Relaxed structures from a DFT study of these cases:
- a 2-atom Ir cluster on fluorinated α-Al2O3(0001), with 15.3 bridging F per nm²
- a single Ir adatom on fluorinated α-Al2O3(0001), with 15.3 bridging F per nm²
- a 3-atom Ir cluster on fluorinated α-Al2O3(0001), with 15.3 bridging F per nm²
- a 4-atom Ir cluster on fluorinated α-Al2O3(0001), with 15.3 bridging F per nm²
- a 5-atom Ir cluster on fluorinated α-Al2O3(0001), with 15.3 bridging F per nm²
- a 6-atom Ir cluster on fluorinated α-Al2O3(0001), with 15.3 bridging F per nm²

They can include metastable forms and reference structures, such as a clean host or a free molecule. Learned potentials proposed many of the starting structures, and made any amorphous part.

A slab (Al42F42Ir4O42, net moment 6 μB), relaxed in r2SCAN+rVV10 with the first 28 atoms held:
130
Lattice="12.5758 0 0 -6.2879 10.891 0 0 0 24.8" pbc="T T F"
F 10.911 0.64 2
F 1.388 1.123 2
F 3.873 1.349 2
F 6.419 2.195 2
F 9.472 2.679 2
F -0.618 2.905 2
F 1.928 3.751 2
F 4.981 4.235 2
F 7.466 4.461 2
F -2.564 5.307 2
F 0.489 5.791 2
F 2.975 6.017 2
F 5.521 6.863 2
F -4.002 7.347 2
F -1.516 7.573 2
F 1.03 8.419 2
F 4.082 8.903 2
F 6.568 9.129 2
F -3.462 9.975 2
F -0.409 10.458 2
F 2.077 10.684 2
Al 5.39 1.037 2.824
Al 0.899 2.593 2.824
Al 8.984 4.149 2.824
Al 4.492 5.705 2.824
Al 0.001 7.261 2.824
Al -4.49 8.817 2.824
Al 3.594 10.373 2.824
Al 2.696 0.518 3.152
Al 10.78 2.075 3.152
Al 6.29 3.63 3.151
Al 1.797 5.186 3.15
Al -2.694 6.742 3.151
Al 5.391 8.298 3.151
Al 0.899 9.855 3.151
O 4.28 0.076 4.065
O 6.778 0.556 4.065
O 9.604 0.923 4.065
O -0.211 1.632 4.065
O 2.286 2.114 4.066
O 5.114 2.48 4.064
O 7.874 3.188 4.065
O 10.371 3.668 4.064
O 0.622 4.035 4.067
O 3.381 4.744 4.066
O 5.879 5.224 4.066
O 8.707 5.591 4.064
O -1.11 6.3 4.064
O 1.389 6.779 4.065
O 4.214 7.147 4.065
O 6.975 7.855 4.065
O -3.103 8.336 4.065
O -0.277 8.703 4.065
O 2.484 9.411 4.066
O 4.981 9.89 4.067
O -4.768 10.259 4.064
Al 0.002 0.001 4.881
Al 8.086 1.556 4.884
Al 3.595 3.111 4.879
Al -0.9 4.668 4.882
Al 7.189 6.222 4.882
Al 2.694 7.779 4.877
Al -1.796 9.336 4.883
Al 5.392 1.037 5.425
Al 0.899 2.594 5.427
Al 8.983 4.148 5.426
Al 4.493 5.703 5.423
Al -0.004 7.263 5.422
Al -4.486 8.816 5.423
Al 3.593 10.373 5.427
O 8.361 0.112 6.241
O 11.189 0.481 6.241
O 1.112 0.961 6.241
O 3.868 1.667 6.238
O 6.698 2.038 6.24
O 9.197 2.516 6.24
O -0.621 3.225 6.242
O 2.208 3.597 6.248
O 4.703 4.072 6.243
O 7.462 4.781 6.239
O -2.286 5.149 6.241
O 0.21 5.63 6.235
O 2.973 6.335 6.243
O 5.796 6.707 6.24
O 8.297 7.184 6.241
O -1.521 7.893 6.24
O 1.306 8.262 6.238
O 3.808 8.735 6.248
O 6.568 9.451 6.235
O -3.184 9.818 6.24
O -0.685 10.296 6.24
Al 1.783 5.19 7.144
Al 5.403 8.304 7.14
Al 2.693 0.515 7.166
Al 10.779 2.074 7.166
Al 6.291 3.629 7.167
Al -2.694 6.742 7.166
Al 0.896 9.858 7.167
Al -0.001 0.002 7.479
Al 8.085 1.557 7.481
Al 3.601 3.098 7.471
Al -0.901 4.666 7.48
Al 7.189 6.221 7.481
Al 2.679 7.782 7.471
Al -1.796 9.335 7.479
F 7.054 0.402 8.309
F 9.601 1.24 8.308
F -0.486 1.468 8.311
F 2.562 1.958 8.307
F 5.112 2.79 8.304
F 7.603 3.028 8.307
F -1.927 3.511 8.311
F 0.624 4.352 8.301
F 3.119 4.587 8.318
F 6.15 5.069 8.302
F 8.703 5.909 8.309
F -1.381 6.138 8.307
F 1.661 6.618 8.299
F 4.208 7.448 8.317
F 6.696 7.697 8.301
F -2.827 8.18 8.308
F -0.28 9.02 8.307
F 2.212 9.248 8.307
F 5.254 9.726 8.3
F -4.775 10.574 8.309
F -2.283 10.806 8.308
Ir 3.367 4.905 10.813
Ir 4.435 7.027 10.766
Ir 4.63 6.962 13.043
Ir 3.589 4.859 13.086

A slab (Al42F42Ir4O42, net moment 4 μB), relaxed in PBEsol with the first 28 atoms held:
130
Lattice="12.5758 0 0 -6.2879 10.891 0 0 0 24.8" pbc="T T F"
F 10.911 0.64 2
F 1.388 1.123 2
F 3.873 1.349 2
F 6.419 2.195 2
F 9.472 2.679 2
F -0.618 2.905 2
F 1.928 3.751 2
F 4.981 4.235 2
F 7.466 4.461 2
F -2.564 5.307 2
F 0.489 5.791 2
F 2.975 6.017 2
F 5.521 6.863 2
F -4.002 7.347 2
F -1.516 7.573 2
F 1.03 8.419 2
F 4.082 8.903 2
F 6.568 9.129 2
F -3.462 9.975 2
F -0.409 10.458 2
F 2.077 10.684 2
Al 5.39 1.037 2.824
Al 0.899 2.593 2.824
Al 8.984 4.149 2.824
Al 4.492 5.705 2.824
Al 0.001 7.261 2.824
Al -4.49 8.817 2.824
Al 3.594 10.373 2.824
Al 2.696 0.519 3.168
Al 10.78 2.075 3.168
Al 6.289 3.63 3.167
Al 1.797 5.186 3.168
Al -2.694 6.742 3.168
Al 5.391 8.298 3.167
Al 0.899 9.854 3.167
O 4.28 0.077 4.08
O 6.777 0.556 4.079
O 9.605 0.923 4.079
O -0.211 1.633 4.079
O 2.286 2.112 4.079
O 5.114 2.478 4.079
O 7.873 3.189 4.079
O 10.37 3.668 4.08
O 0.623 4.035 4.08
O 3.382 4.745 4.079
O 5.879 5.224 4.08
O 8.707 5.591 4.08
O -1.109 6.301 4.08
O 1.387 6.78 4.079
O 4.216 7.147 4.079
O 6.975 7.857 4.08
O -3.104 8.335 4.08
O -0.275 8.702 4.079
O 2.484 9.412 4.08
O 4.98 9.891 4.08
O -4.767 10.258 4.08
Al 0.001 0 4.904
Al 8.086 1.556 4.903
Al 3.593 3.112 4.903
Al -0.897 4.668 4.907
Al 7.187 6.224 4.902
Al 2.696 7.779 4.903
Al -1.795 9.335 4.903
Al 5.39 1.038 5.439
Al 0.899 2.594 5.44
Al 8.985 4.149 5.439
Al 4.492 5.705 5.439
Al 0.001 7.26 5.439
Al -4.491 8.817 5.439
Al 3.594 10.372 5.439
O 8.36 0.113 6.264
O 11.189 0.483 6.264
O 1.113 0.96 6.265
O 3.87 1.669 6.265
O 6.698 2.039 6.265
O 9.196 2.515 6.264
O -0.623 3.225 6.264
O 2.208 3.595 6.263
O 4.707 4.071 6.264
O 7.463 4.781 6.265
O -2.285 5.151 6.266
O 0.214 5.628 6.265
O 2.971 6.337 6.264
O 5.8 6.707 6.265
O 8.299 7.183 6.265
O -1.521 7.893 6.264
O 1.308 8.263 6.264
O 3.808 8.739 6.265
O 6.564 9.448 6.265
O -3.183 9.819 6.265
O -0.684 10.295 6.264
Al 2.696 0.519 7.191
Al 10.78 2.075 7.19
Al 6.289 3.63 7.189
Al 1.797 5.187 7.193
Al -2.693 6.741 7.189
Al 5.39 8.299 7.191
Al 0.899 9.854 7.19
Al 0 0.001 7.507
Al 8.085 1.555 7.505
Al 3.593 3.113 7.506
Al -0.895 4.667 7.514
Al 7.187 6.224 7.505
Al 2.695 7.779 7.506
Al -1.796 9.335 7.504
F -0.486 1.471 8.35
F -1.936 3.512 8.347
F 0.624 4.348 8.344
F 3.115 4.587 8.347
F 1.663 6.625 8.349
F 7.053 0.4 8.351
F 9.6 1.239 8.35
F 2.565 1.955 8.351
F 5.11 2.798 8.352
F 7.599 3.026 8.351
F 6.158 5.068 8.352
F 8.703 5.91 8.353
F -1.384 6.141 8.351
F 4.212 7.465 8.351
F 6.701 7.693 8.352
F -2.826 8.18 8.352
F -0.28 9.021 8.352
F 2.21 9.25 8.351
F 5.258 9.735 8.351
F -4.771 10.575 8.351
F -2.281 10.805 8.352
Ir 1.066 2.619 12.019
Ir -0.91 3.695 12.004
Ir 2.175 4.648 12.109
Ir 0.193 5.727 12.093

A slab (Al42F42Ir4O42, net moment 8 μB), relaxed in rev-vdW-DF2 with the first 28 atoms held:
130
Lattice="12.5758 0 0 -6.2879 10.891 0 0 0 24.8" pbc="T T F"
F 10.911 0.64 2
F 1.388 1.123 2
F 3.873 1.349 2
F 6.419 2.195 2
F 9.472 2.679 2
F -0.618 2.905 2
F 1.928 3.751 2
F 4.981 4.235 2
F 7.466 4.461 2
F -2.564 5.307 2
F 0.489 5.791 2
F 2.975 6.017 2
F 5.521 6.863 2
F -4.002 7.347 2
F -1.516 7.573 2
F 1.03 8.419 2
F 4.082 8.903 2
F 6.568 9.129 2
F -3.462 9.975 2
F -0.409 10.458 2
F 2.077 10.684 2
Al 5.39 1.037 2.824
Al 0.899 2.593 2.824
Al 8.984 4.149 2.824
Al 4.492 5.705 2.824
Al 0.001 7.261 2.824
Al -4.49 8.817 2.824
Al 3.594 10.373 2.824
Al 2.696 0.519 3.176
Al 10.78 2.075 3.176
Al 6.289 3.63 3.176
Al 1.797 5.186 3.176
Al -2.694 6.742 3.176
Al 5.391 8.298 3.176
Al 0.899 9.854 3.176
O 4.279 0.076 4.09
O 6.778 0.555 4.09
O 9.605 0.924 4.09
O -0.212 1.632 4.09
O 2.287 2.111 4.09
O 5.114 2.48 4.09
O 7.872 3.188 4.09
O 10.371 3.668 4.09
O 0.622 4.036 4.09
O 3.382 4.744 4.089
O 5.88 5.223 4.09
O 8.707 5.592 4.09
O -1.111 6.3 4.09
O 1.389 6.779 4.089
O 4.216 7.148 4.09
O 6.974 7.856 4.09
O -3.103 8.335 4.09
O -0.276 8.704 4.09
O 2.483 9.412 4.09
O 4.982 9.89 4.09
O -4.767 10.259 4.091
Al 0.001 0 4.917
Al 8.085 1.556 4.917
Al 3.594 3.112 4.917
Al -0.897 4.668 4.919
Al 7.187 6.224 4.918
Al 2.696 7.779 4.917
Al -1.796 9.335 4.918
Al 5.391 1.037 5.458
Al 0.899 2.593 5.457
Al 8.984 4.149 5.457
Al 4.493 5.705 5.457
Al 0.001 7.261 5.457
Al -4.491 8.817 5.458
Al 3.593 10.372 5.457
O 8.359 0.111 6.287
O 11.188 0.484 6.285
O 1.114 0.96 6.287
O 3.869 1.667 6.287
O 6.697 2.04 6.287
O 9.198 2.514 6.284
O -0.624 3.223 6.284
O 2.209 3.596 6.282
O 4.71 4.071 6.285
O 7.462 4.779 6.287
O -2.285 5.153 6.286
O 0.215 5.628 6.283
O 2.97 6.336 6.283
O 5.799 6.708 6.287
O 8.301 7.183 6.287
O -1.522 7.892 6.286
O 1.308 8.265 6.286
O 3.809 8.739 6.287
O 6.563 9.447 6.288
O -3.184 9.82 6.287
O -0.682 10.295 6.287
Al 2.696 0.519 7.216
Al 10.779 2.075 7.212
Al 6.289 3.631 7.216
Al 1.798 5.186 7.212
Al -2.693 6.742 7.215
Al 5.39 8.298 7.217
Al 0.899 9.853 7.216
Al 0 0.001 7.536
Al 8.085 1.555 7.536
Al 3.595 3.113 7.535
Al -0.896 4.667 7.54
Al 7.188 6.223 7.537
Al 2.695 7.779 7.536
Al -1.796 9.335 7.537
F 7.042 0.405 8.381
F 9.603 1.228 8.38
F -0.476 1.48 8.379
F 2.551 1.962 8.379
F 5.112 2.785 8.382
F 7.611 3.034 8.381
F -1.951 3.517 8.371
F 0.628 4.33 8.363
F 3.127 4.598 8.37
F 6.145 5.073 8.382
F 8.706 5.896 8.381
F -1.37 6.15 8.377
F 1.649 6.629 8.375
F 4.213 7.451 8.382
F 6.712 7.702 8.382
F -2.84 8.185 8.38
F -0.279 9.007 8.382
F 2.22 9.257 8.382
F 5.246 9.741 8.382
F -4.77 10.566 8.383
F -2.272 10.814 8.382
Ir 1.079 2.681 11.667
Ir -0.965 3.803 11.71
Ir 2.203 4.721 11.777
Ir 0.16 5.846 11.778

A slab (Al42F42Ir4O42, net moment 4 μB), relaxed in PBEsol with the first 28 atoms held:
130
Lattice="12.5758 0 0 -6.2879 10.891 0 0 0 24.8" pbc="T T F"
F 10.911 0.64 2
F 1.388 1.123 2
F 3.873 1.349 2
F 6.419 2.195 2
F 9.472 2.679 2
F -0.618 2.905 2
F 1.928 3.751 2
F 4.981 4.235 2
F 7.466 4.461 2
F -2.564 5.307 2
F 0.489 5.791 2
F 2.975 6.017 2
F 5.521 6.863 2
F -4.002 7.347 2
F -1.516 7.573 2
F 1.03 8.419 2
F 4.082 8.903 2
F 6.568 9.129 2
F -3.462 9.975 2
F -0.409 10.458 2
F 2.077 10.684 2
Al 5.39 1.037 2.824
Al 0.899 2.593 2.824
Al 8.984 4.149 2.824
Al 4.492 5.705 2.824
Al 0.001 7.261 2.824
Al -4.49 8.817 2.824
Al 3.594 10.373 2.824
Al 2.696 0.519 3.168
Al 10.78 2.075 3.168
Al 6.29 3.63 3.167
Al 1.797 5.186 3.166
Al -2.694 6.742 3.167
Al 5.391 8.298 3.167
Al 0.899 9.855 3.167
O 4.281 0.078 4.079
O 6.777 0.556 4.079
O 9.606 0.922 4.079
O -0.211 1.633 4.079
O 2.285 2.114 4.081
O 5.114 2.479 4.079
O 7.874 3.189 4.079
O 10.37 3.667 4.078
O 0.624 4.035 4.081
O 3.381 4.745 4.081
O 5.877 5.223 4.08
O 8.707 5.59 4.078
O -1.11 6.301 4.078
O 1.388 6.779 4.079
O 4.215 7.146 4.08
O 6.975 7.856 4.079
O -3.104 8.336 4.079
O -0.276 8.702 4.079
O 2.485 9.412 4.081
O 4.98 9.89 4.081
O -4.767 10.259 4.078
Al 0.002 0.001 4.904
Al 8.086 1.556 4.906
Al 3.596 3.111 4.903
Al -0.9 4.668 4.904
Al 7.188 6.223 4.905
Al 2.695 7.778 4.901
Al -1.796 9.337 4.905
Al 5.392 1.037 5.439
Al 0.899 2.594 5.441
Al 8.983 4.148 5.439
Al 4.493 5.703 5.438
Al -0.004 7.263 5.436
Al -4.487 8.816 5.436
Al 3.594 10.372 5.441
O 8.36 0.112 6.264
O 11.19 0.482 6.264
O 1.112 0.96 6.264
O 3.867 1.668 6.262
O 6.699 2.039 6.262
O 9.198 2.514 6.263
O -0.623 3.225 6.264
O 2.21 3.599 6.272
O 4.702 4.072 6.268
O 7.461 4.782 6.262
O -2.285 5.151 6.263
O 0.21 5.628 6.258
O 2.973 6.336 6.27
O 5.797 6.707 6.264
O 8.298 7.183 6.263
O -1.522 7.894 6.263
O 1.308 8.264 6.261
O 3.809 8.732 6.273
O 6.566 9.451 6.258
O -3.183 9.819 6.263
O -0.685 10.295 6.263
Al 2.693 0.515 7.193
Al 10.779 2.074 7.193
Al 6.292 3.629 7.193
Al 1.782 5.19 7.174
Al -2.694 6.742 7.193
Al 5.403 8.304 7.173
Al 0.896 9.858 7.194
Al -0.001 0.002 7.509
Al 8.086 1.556 7.51
Al 3.6 3.099 7.506
Al -0.902 4.666 7.51
Al 7.19 6.221 7.511
Al 2.679 7.783 7.504
Al -1.797 9.335 7.51
F 7.051 0.402 8.348
F 9.603 1.238 8.348
F 2.558 1.956 8.347
F 5.116 2.787 8.343
F 7.604 3.031 8.346
F -1.931 3.511 8.35
F 0.624 4.349 8.34
F 6.151 5.066 8.342
F 8.706 5.906 8.348
F -1.38 6.141 8.346
F 1.651 6.62 8.336
F 6.701 7.7 8.34
F -2.83 8.179 8.348
F -0.278 9.019 8.347
F 2.211 9.253 8.348
F 5.252 9.727 8.341
F -4.772 10.572 8.348
F -2.282 10.808 8.348
F -0.485 1.471 8.35
F 3.116 4.59 8.366
F 4.209 7.449 8.368
Ir 4.357 7.011 10.845
Ir 3.356 4.902 10.896
Ir 3.56 4.868 13.139
Ir 4.56 6.953 13.091

A slab (Al42F42Ir4O42, net moment 4 μB), relaxed in rev-vdW-DF2 with the first 28 atoms held:
130
Lattice="12.5758 0 0 -6.2879 10.891 0 0 0 24.8" pbc="T T F"
F 10.911 0.64 2
F 1.388 1.123 2
F 3.873 1.349 2
F 6.419 2.195 2
F 9.472 2.679 2
F -0.618 2.905 2
F 1.928 3.751 2
F 4.981 4.235 2
F 7.466 4.461 2
F -2.564 5.307 2
F 0.489 5.791 2
F 2.975 6.017 2
F 5.521 6.863 2
F -4.002 7.347 2
F -1.516 7.573 2
F 1.03 8.419 2
F 4.082 8.903 2
F 6.568 9.129 2
F -3.462 9.975 2
F -0.409 10.458 2
F 2.077 10.684 2
Al 5.39 1.037 2.824
Al 0.899 2.593 2.824
Al 8.984 4.149 2.824
Al 4.492 5.705 2.824
Al 0.001 7.261 2.824
Al -4.49 8.817 2.824
Al 3.594 10.373 2.824
Al 2.696 0.519 3.176
Al 10.78 2.075 3.177
Al 6.29 3.63 3.176
Al 1.797 5.186 3.175
Al -2.694 6.742 3.176
Al 5.391 8.298 3.176
Al 0.899 9.855 3.176
O 4.28 0.076 4.089
O 6.779 0.556 4.09
O 9.605 0.924 4.09
O -0.212 1.632 4.09
O 2.287 2.113 4.091
O 5.114 2.48 4.09
O 7.873 3.188 4.09
O 10.372 3.667 4.089
O 0.623 4.036 4.091
O 3.381 4.744 4.09
O 5.879 5.223 4.091
O 8.707 5.592 4.089
O -1.111 6.3 4.089
O 1.389 6.779 4.089
O 4.215 7.148 4.09
O 6.974 7.855 4.09
O -3.103 8.335 4.09
O -0.276 8.704 4.09
O 2.484 9.411 4.091
O 4.981 9.89 4.092
O -4.767 10.26 4.089
Al 0.002 0.001 4.918
Al 8.086 1.556 4.92
Al 3.595 3.111 4.917
Al -0.899 4.668 4.919
Al 7.189 6.223 4.919
Al 2.694 7.779 4.914
Al -1.796 9.336 4.92
Al 5.391 1.037 5.457
Al 0.899 2.593 5.459
Al 8.984 4.148 5.458
Al 4.493 5.703 5.456
Al -0.003 7.263 5.454
Al -4.487 8.816 5.455
Al 3.593 10.372 5.459
O 8.36 0.111 6.286
O 11.189 0.483 6.287
O 1.114 0.96 6.287
O 3.867 1.666 6.284
O 6.699 2.04 6.285
O 9.2 2.514 6.285
O -0.623 3.224 6.286
O 2.208 3.599 6.292
O 4.705 4.071 6.288
O 7.461 4.78 6.284
O -2.286 5.152 6.286
O 0.212 5.628 6.28
O 2.971 6.335 6.288
O 5.796 6.708 6.285
O 8.299 7.183 6.285
O -1.523 7.892 6.285
O 1.307 8.264 6.283
O 3.81 8.734 6.293
O 6.566 9.45 6.281
O -3.184 9.82 6.285
O -0.683 10.295 6.285
Al 2.694 0.516 7.218
Al 10.779 2.074 7.218
Al 6.291 3.629 7.217
Al 1.785 5.189 7.199
Al -2.694 6.742 7.218
Al 5.402 8.303 7.198
Al 0.896 9.858 7.218
Al -0.001 0.002 7.541
Al 8.086 1.557 7.541
Al 3.6 3.1 7.535
Al -0.901 4.666 7.541
Al 7.189 6.221 7.541
Al 2.681 7.783 7.532
Al -1.796 9.335 7.54
F 7.04 0.406 8.378
F 9.605 1.225 8.378
F -0.475 1.479 8.381
F 2.546 1.962 8.376
F 5.117 2.775 8.373
F 7.613 3.038 8.377
F -1.942 3.515 8.38
F 0.627 4.337 8.369
F 3.128 4.598 8.388
F 6.139 5.072 8.371
F 8.707 5.894 8.379
F -1.37 6.148 8.377
F 1.641 6.626 8.366
F 4.209 7.436 8.393
F 6.71 7.708 8.369
F -2.841 8.184 8.378
F -0.276 9.005 8.376
F 2.221 9.26 8.377
F 5.239 9.732 8.37
F -4.771 10.56 8.378
F -2.271 10.816 8.377
Ir 3.377 4.898 11.03
Ir 4.374 7.029 10.977
Ir 4.571 6.982 13.242
Ir 3.587 4.866 13.29

A slab (Al42F42Ir5O42, net moment 7 μB), relaxed in r2SCAN+rVV10 with the first 28 atoms held:
131
Lattice="12.5758 0 0 -6.2879 10.891 0 0 0 24.8" pbc="T T F"
F 10.911 0.64 2
F 1.388 1.123 2
F 3.873 1.349 2
F 6.419 2.195 2
F 9.472 2.679 2
F -0.618 2.905 2
F 1.928 3.751 2
F 4.981 4.235 2
F 7.466 4.461 2
F -2.564 5.307 2
F 0.489 5.791 2
F 2.975 6.017 2
F 5.521 6.863 2
F -4.002 7.347 2
F -1.516 7.573 2
F 1.03 8.419 2
F 4.082 8.903 2
F 6.568 9.129 2
F -3.462 9.975 2
F -0.409 10.458 2
F 2.077 10.684 2
Al 5.39 1.037 2.824
Al 0.899 2.593 2.824
Al 8.984 4.149 2.824
Al 4.492 5.705 2.824
Al 0.001 7.261 2.824
Al -4.49 8.817 2.824
Al 3.594 10.373 2.824
Al 2.696 0.519 3.149
Al 10.78 2.075 3.149
Al 6.289 3.631 3.149
Al 1.797 5.186 3.149
Al -2.694 6.742 3.149
Al 5.391 8.298 3.149
Al 0.899 9.854 3.15
O 4.28 0.076 4.066
O 6.777 0.556 4.065
O 9.605 0.923 4.066
O -0.211 1.631 4.065
O 2.287 2.111 4.065
O 5.113 2.478 4.065
O 7.873 3.188 4.064
O 10.371 3.668 4.064
O 0.622 4.035 4.064
O 3.383 4.744 4.064
O 5.88 5.224 4.065
O 8.706 5.591 4.064
O -1.11 6.301 4.064
O 1.389 6.781 4.064
O 4.216 7.148 4.064
O 6.975 7.857 4.066
O -3.103 8.336 4.065
O -0.276 8.703 4.065
O 2.484 9.412 4.065
O 4.981 9.892 4.066
O -4.767 10.259 4.066
Al 0.002 0 4.879
Al 8.084 1.556 4.879
Al 3.594 3.112 4.88
Al -0.898 4.669 4.881
Al 7.188 6.224 4.881
Al 2.697 7.779 4.879
Al -1.795 9.335 4.88
Al 5.39 1.038 5.425
Al 0.9 2.595 5.423
Al 8.983 4.15 5.424
Al 4.495 5.704 5.423
Al 0.001 7.261 5.425
Al -4.49 8.817 5.425
Al 3.593 10.372 5.424
O 8.362 0.112 6.242
O 11.19 0.483 6.242
O 1.111 0.963 6.244
O 3.87 1.668 6.243
O 6.697 2.037 6.241
O 9.193 2.515 6.236
O -0.621 3.222 6.238
O 2.211 3.593 6.235
O 4.708 4.072 6.24
O 7.464 4.781 6.241
O -2.285 5.149 6.237
O 0.215 5.627 6.234
O 2.974 6.338 6.236
O 5.8 6.707 6.241
O 8.299 7.186 6.241
O -1.52 7.896 6.24
O 1.308 8.263 6.241
O 3.808 8.742 6.242
O 6.566 9.45 6.242
O -3.185 9.819 6.242
O -0.684 10.297 6.243
Al 2.696 0.52 7.164
Al 10.775 2.076 7.151
Al 6.29 3.631 7.165
Al 1.801 5.186 7.155
Al -2.693 6.741 7.161
Al 5.391 8.297 7.165
Al 0.899 9.854 7.164
Al 0 0 7.473
Al 8.085 1.556 7.476
Al 3.595 3.114 7.476
Al -0.896 4.668 7.479
Al 7.189 6.223 7.477
Al 2.697 7.779 7.473
Al -1.797 9.336 7.474
F 7.057 0.4 8.312
F 9.603 1.242 8.307
F -0.487 1.472 8.319
F 2.561 1.961 8.312
F 5.109 2.798 8.31
F 7.601 3.025 8.309
F -1.944 3.511 8.29
F 0.63 4.337 8.281
F 3.113 4.585 8.304
F 6.159 5.069 8.31
F 8.705 5.911 8.309
F -1.373 6.147 8.288
F 1.668 6.622 8.301
F 4.211 7.466 8.31
F 6.703 7.694 8.311
F -2.823 8.182 8.314
F -0.283 9.023 8.317
F 2.207 9.244 8.315
F 5.26 9.738 8.312
F -4.775 10.583 8.315
F -2.283 10.803 8.313
Ir -0.398 3.142 11.047
Ir 0.196 7.124 11.238
Ir -2.099 6.786 11.473
Ir 0.67 5.014 11.975
Ir -1.788 4.641 12.206

A slab (Al42F42Ir5O42, net moment 7 μB), relaxed in r2SCAN+rVV10 with the first 28 atoms held:
131
Lattice="12.5758 0 0 -6.2879 10.891 0 0 0 24.8" pbc="T T F"
F 10.911 0.64 2
F 1.388 1.123 2
F 3.873 1.349 2
F 6.419 2.195 2
F 9.472 2.679 2
F -0.618 2.905 2
F 1.928 3.751 2
F 4.981 4.235 2
F 7.466 4.461 2
F -2.564 5.307 2
F 0.489 5.791 2
F 2.975 6.017 2
F 5.521 6.863 2
F -4.002 7.347 2
F -1.516 7.573 2
F 1.03 8.419 2
F 4.082 8.903 2
F 6.568 9.129 2
F -3.462 9.975 2
F -0.409 10.458 2
F 2.077 10.684 2
Al 5.39 1.037 2.824
Al 0.899 2.593 2.824
Al 8.984 4.149 2.824
Al 4.492 5.705 2.824
Al 0.001 7.261 2.824
Al -4.49 8.817 2.824
Al 3.594 10.373 2.824
Al 2.696 0.519 3.151
Al 10.78 2.075 3.151
Al 6.289 3.631 3.151
Al 1.797 5.186 3.151
Al -2.694 6.742 3.151
Al 5.391 8.298 3.151
Al 0.899 9.854 3.151
O 4.28 0.075 4.065
O 6.778 0.556 4.065
O 9.604 0.923 4.065
O -0.211 1.631 4.065
O 2.287 2.112 4.064
O 5.112 2.479 4.065
O 7.873 3.187 4.064
O 10.372 3.669 4.064
O 0.621 4.035 4.064
O 3.383 4.743 4.063
O 5.88 5.225 4.065
O 8.705 5.592 4.064
O -1.11 6.3 4.064
O 1.389 6.781 4.064
O 4.215 7.148 4.064
O 6.975 7.856 4.065
O -3.103 8.337 4.065
O -0.277 8.704 4.064
O 2.484 9.411 4.065
O 4.982 9.892 4.065
O -4.768 10.259 4.065
Al 0.002 0 4.88
Al 8.084 1.556 4.881
Al 3.594 3.112 4.882
Al -0.897 4.669 4.882
Al 7.187 6.224 4.882
Al 2.696 7.778 4.88
Al -1.796 9.335 4.881
Al 5.39 1.038 5.425
Al 0.9 2.595 5.423
Al 8.983 4.15 5.424
Al 4.495 5.704 5.424
Al 0 7.261 5.425
Al -4.491 8.817 5.425
Al 3.593 10.372 5.424
O 8.363 0.112 6.244
O 11.189 0.482 6.245
O 1.111 0.963 6.245
O 3.872 1.668 6.245
O 6.697 2.037 6.242
O 9.194 2.515 6.236
O -0.622 3.221 6.238
O 2.21 3.594 6.236
O 4.708 4.073 6.241
O 7.465 4.781 6.242
O -2.285 5.149 6.237
O 0.215 5.629 6.236
O 2.974 6.338 6.238
O 5.8 6.706 6.243
O 8.3 7.186 6.242
O -1.521 7.895 6.24
O 1.307 8.261 6.243
O 3.808 8.742 6.243
O 6.565 9.449 6.242
O -3.186 9.818 6.245
O -0.684 10.297 6.245
Al 2.696 0.521 7.164
Al 10.775 2.076 7.151
Al 6.29 3.631 7.165
Al 1.8 5.186 7.157
Al -2.693 6.741 7.161
Al 5.391 8.297 7.165
Al 0.9 9.854 7.163
Al 0.001 0 7.474
Al 8.084 1.556 7.477
Al 3.595 3.114 7.478
Al -0.896 4.667 7.48
Al 7.189 6.223 7.478
Al 2.697 7.779 7.475
Al -1.797 9.336 7.475
F 7.059 0.399 8.313
F 9.603 1.24 8.306
F -0.488 1.472 8.32
F 2.563 1.959 8.313
F 5.109 2.797 8.31
F 7.6 3.024 8.31
F -1.946 3.511 8.289
F 0.628 4.343 8.289
F 3.112 4.585 8.305
F 6.159 5.069 8.311
F 8.705 5.911 8.31
F -1.374 6.145 8.289
F 1.666 6.623 8.303
F 4.211 7.467 8.311
F 6.702 7.693 8.312
F -2.827 8.183 8.313
F -0.283 9.023 8.317
F 2.207 9.244 8.314
F 5.26 9.738 8.312
F -4.774 10.582 8.314
F -2.284 10.802 8.314
Ir -0.438 3.111 11.081
Ir 0.135 7.112 11.245
Ir -2.157 6.759 11.481
Ir 0.624 4.999 11.973
Ir -1.831 4.616 12.224
